First-principles data

compound & symmetry & system & method & remark & E$_{surf}$ [J/m^2] \\
\hline
Fe2Pt & I41/amd & (001) surface, 5.6 Å film & PBEsol & - & 2.23 \\
Nb$_{4}$N$_{5}$ (1 0 0) surface & I4/m & 13.7 Å thin film & HISS+SOC & doubtful: it includes the strain energy of another functional's geometry & 2.14 \\